DFT results

| Crystal | Space group | Functional | Remark | Result | measured |
|---|---|---|---|---|---|
| RhCoBaGe2 | I-4m2 | r²SCAN | - | Ba 5p electron count per atom (filled states) 6.0; occupied Ba 5p band centre relative to E_F -13.76 eV; Co 3d electron count per atom (filled states) 8.0; occupied Co 3d band centre relative to E_F -1.62 eV; Rh 4d electron count per atom (filled states) 8.4; occupied Rh 4d band centre relative to E_F -3.11 eV | - |
| KHC3O2 | P21/c | r²SCAN | - | compression modulus 23 GPa | - |
| Ga2Mg2La | P4/mmm | r²SCAN | - | DOS at E_F 0.49 per eV per atom | - |
| Cr2Ra2KF11 | I4/mmm | r2SCAN+U | - | electron DOS mass m_de 4.4 m0; conduction band effective density of states N_c at 300 K 2.3e+20 cm⁻³; energy of the next same-spin conduction band above the lowest conduction band 0.20 eV; density of states effective mass of holes 22 m0; valence band effective density of states N_v at 300 K 2.5e+21 cm⁻³; spacing between the uppermost valence band and the next one of like spin 0.01 eV | - |
| C2H14N2Nd2O16S4 | P21/c | HSE06 | 4f levels left out | calculated VBM–CBM gap 6.40 eV | - |
| Sc4PdGa3 | Pmm2 | r²SCAN | - | V/N 19.3 Å³ per atom | - |
| CrHfF6 | I4/mmm | r2SCAN+U | - | average Bader charge of Cr 1.67 e; average Bader charge of Hf 2.93 e; average Bader charge of F -0.77 e | - |
| CoFe | Amm2 | r²SCAN | - | magnetic moment 2.35 μB per atom | CoFe (Pm-3m): saturation moment per atom = 2.42 μB (ordered alloy) |
| Tl2Ni(H2P2O7)2·2H2O | P-1 | r2SCAN+U+rVV10 | - | hole eff. mass (16° from [1−10]) 2.7 m0; hole eff. mass (13° from [110]) 3.9 m0; m_h* (2° from c*) 12 m0 | - |
| C17H12Cl4N2O4 | P-1 | r2SCAN+rVV10 | - | average Bader charge of C 0.28 e; average Bader charge of H 0.24 e; average Bader charge of O -1.25 e; average Bader charge of N -0.86 e; average Bader charge of Cl -0.24 e | - |
| PaIn3Ca2Te6 | C2/m | r2SCAN+rVV10 | - | In 5s electron count per atom (filled states) 1.9; occupied In 5s band center relative to the valence band maximum -3.52 eV; In 5p electron count per atom (filled states) 1.1; Pa 6d electron count per atom (filled states) 3.0; Pa 5f electron count per atom (filled states) 1.7; occupied Pa 5f band center relative to the valence band maximum -1.42 eV | - |
| alpha-PbMgNa2 | - | r²SCAN | - | optical reflectivity R at 450 nm 47 %; optical reflectivity R at 550 nm 56 %; optical reflectivity R at 633 nm 54 %; optical reflectivity R at 650 nm 53 % | - |
| Sr2InBiN | P4/mmm | r2SCAN+rVV10 | - | In 5s electron count per atom (filled states) 1.4; occupied In 5s band centre relative to E_F -5.08 eV; In 5p electron count per atom (filled states) 1.5; occupied In 5p band centre relative to E_F -2.86 eV; Bi 6s electron count per atom (filled states) 1.8; occupied Bi 6s band centre relative to E_F -10.58 eV | - |
| ClF (chlorine monofluoride) | P21/c | r2SCAN+rVV10 shifted to the HSE06 gap | - | optical absorption edge at 1 μm⁻¹ (direct transitions only) 4.43 eV; calculated absorption onset relative to the band gap 0.62 eV; optical absorption edge at 10 μm⁻¹ (direct transitions only) 4.99 eV; direct contribution to the absorption coefficient at 589 nm 0.00 per μm; η_max of an ideal 0.5 μm thick solar cell (direct transitions only) 0.0 % | - |
| C2H11N2O4P | P21/c | r2SCAN+rVV10 shifted to the HSE06 gap | - | refractive index for 589 nm light polarised at an angle of 6° to the a-axis 1.54; 589 nm index of refraction with vibration direction nearly normal to (001) 1.55; refractive index along the b axis at 589 nm 1.56 | - |
| Ni8Ge | I4/mmm | r²SCAN | - | saturation magnetisation μ_0M_s 0.50 T; spin polarization at E_F -51 % | - |